First-principles data

* cubic Cu3Co in No. 221: GGA-PBE (remark: doubtful: it includes the strain energy of another functional's geometry) enthalpy of formation 0.21 eV atom⁻¹
* orthorhombic PtTiSi2 (100) surface in No. 31, 6.0 Å thin film: PET-OMAD-S (machine-learned potential) specific surface energy 1.33 J/m²